Calculated properties

Compound; Space group; System; Method; Remark; Result
Sr2IrCuN2; Pmmm; -; HSE06 hybrid DFT; -; lowest optical phonon frequency at Γ (imaginary shown as negative) 68.59 1/cm
BSF; No. 160; -; rev-vdW-DF2; without LO-TO splitting; highest phonon wavenumber at q = 0 (without LO–TO splitting) 1195 1/cm
ordered Ba0.5Sr0.5Te; No. 166; +1.5% strain applied along the [11-20] axis; r2SCAN meta-GGA; -; static dielectric constant ε0 11.2
LuTaO4; No. 119; -; SCAN+rVV10; doubtful; electron effective mass m* 0.50 m_0